We ran HSE06 hybrid DFT on the Li_Mg defect in monoclinic MgC2O4 (space group P21/c) (1 in 4) and found that its lattice parameter a is 5.409 Å, its b is 5.173 Å, its cell length c is 6.174 Å, its average distance from the dopant site to its 6 nearest neighbors is 2.223 Å and its per-atom volume change ΔV/V_0 is 3.258 %.

Experimentally, undoped InAs (cubic, F-43m) has a band gap of 0.36 eV (300 K). When B substituting for In in zinc-blende InAs (space group F-43m) (3.7% B) is calculated with r2SCANh, the calculated largest spacing between adjacent energy levels near the Fermi level is 0.595 eV and the calculated energy of the lowest unoccupied state relative to the highest occupied state is 0.595 eV.

We ran HSE06 hybrid DFT on orthorhombic Cd6S5Se (space group C222) and found that its volume is 26.0 Å^3/atom.

We ran MACE-MPA-0 (machine-learned potential) on tetragonal Lu5ScIn2O (space group I4mm) and found that its Hill-averaged shear modulus G_H is 35.99 GPa, its Hill Young's modulus E_H is 90.17 GPa, its highest Gamma-point phonon wavenumber of the calculated cell is 281.0 cm⁻¹, its enthalpy of mixing ΔH_mix from the Fm-3m end members Sc6In2O and Lu6In2O is 10.39 meV atom⁻¹, its Poisson's ratio (Voigt–Reuss–Hill average) is 0.253 and its isotropic aggregate V_P is 3.420 km s⁻¹.

We ran vdW-DF on the (110) face of tetragonal LuAg4 (space group I4/m) (9.4 Å film) (remark: doubtful: it includes the strain energy of another functional's geometry) and found that its surface energy γ is 0.99 J m⁻².

When the Ir_Co defect in tetragonal CoSn2 (space group I4/mcm) (1 in 8) is calculated with rev-vdW-DF2, the D(E) averaged from about 0.4 eV below to about 0.4 eV above E_F is 0.533 states/eV per atom.

We ran PET-MAD-S 1.6 (machine-learned potential) on a neutral Se interstitial in W2Se3Te (space group P-6m2) (48-atom cell, from the pure elements) (remark: doubtful: it includes the strain energy of another functional's geometry) and found that its formation energy is 1.70 eV.

We ran DFT (PBEsol) on the (100) face of tetragonal GdCuGa3 (space group I4mm) (4.1 Å film) and found that its electron work function is 4.34 eV.